Computed values

Calculations on orthorhombic Ag₃Sn (+1.6% (001) biaxial strain) with revTPSS (remark: doubtful: the k-mesh, or the interpolation on it, may be too coarse) yield a density of states within about 0.2 eV of the Fermi level of 0.245 states/eV per atom. With rev-vdW-DF2, we obtain for trigonal SnWSe₄ (space group P-3m1) a density of 7.332 g/cm³, a mean distance to the nearest neighbour of 2.642 Å, a lattice constant a of 3.632 Å, a lattice constant c of 12.26 Å and a mean distance from the W site to its 6 nearest neighbours of 2.599 Å. With MEAM (force field), we obtain for rhombohedral Fe₃CoNi (space group R3m) a lowest optical phonon at the zone centre (negative if imaginary) of 71.03 cm⁻¹. With RPBE, we obtain for tetragonal Ru₂Co₃Au₃ (space group P4mm) a density of states within about 0.2 eV of the Fermi level of 1.081 states/eV per atom, a spin polarisation near the Fermi level of -34.24 % and a largest spin moment on one atom of 1.896 μB. With LDA (VWN), we obtain for tetragonal Eu₂CdZn (space group P4/mmm) (2 GPa) (remark: doubtful) a density of states within about 0.2 eV of the Fermi level of 1.275 states/eV per atom, a mean Fermi velocity of 2.317 10⁵ m/s and a spin polarisation near the Fermi level of 62.52 %. Calculations on tetragonal Ni₂PCl (space group P-4m2) (+0.8% (110) biaxial strain) with PBE yield an energy relative to the unstrained cell of 0.587 meV/atom and a mean in-plane stress, positive in tension of 0.791 GPa. Calculations on tetragonal GeTiO₄ (space group P-42₁m) with PBE yield a volume of 10.2 Å³/atom. Experiment gives GeSe (Pnma) a formation enthalpy of -50.3 kJ/mol (298.15 K, fluorine combustion calorimetry). With rev-vdW-DF2, we obtain for alpha-GeSe (space group Pnma) an energy of formation of -0.25 eV/atom. With PBEsol, we obtain for rock-salt ScN (remark: doubtful) a mean distance to the nearest neighbour of 2.236 Å and a mean distance from the Sc site to its 6 nearest neighbours of 2.236 Å. With PBEsol0, we obtain for hexagonal BaGaBO₃F₂ (space group P-62c) (keeping the BaAlBO₃F₂ lattice) a theoretical band gap of 7.98 eV. With GW (G0W0@PBE), we obtain for tetragonal Al₂PAs (space group P-4m2) a theoretical smallest direct gap of 2.094 eV. Calculations on Mg3Y2As4 (space group P-43m) with MACE-MPA-0 (machine-learned potential) yield a bulk modulus of 51 GPa. Calculations on alpha-Fe₂O₃ (+3% (0001) biaxial strain) with r2SCAN yield a strain normal to the (0001) plane of -2.798 %. With r2SCAN+rVV10, we obtain for monoclinic Ta₅Nb (space group P2/m) (+0.5% (001) biaxial strain) a density of states within about 0.2 eV of the Fermi level of 1.242 states/eV per atom. With GLLB-SC, we obtain for orthorhombic PbZrO₃ (space group Amm2) (+1% (010) biaxial strain) a theoretical smallest direct gap of 5.029 eV. In the lab, GeO2 (P42/mnm) shows an optical gap of 5.35 eV (rutile, direct-allowed transition). With LDA, we obtain for rutile GeO₂ (space group P4₂/mnm) a theoretical band gap of 1.55 eV.